Compound	Space group	System	Theory	Heat of solution of silicon on the carbon sublattice [eV]	ΔH_sol(Si on C site) at saturation [eV]	Si_C defect relaxation volume ΔV_rel [Å³]
Zr5NbC6	C2/m	dilute Si impurity	DFT (r2SCAN)	2.16	2.90	11.8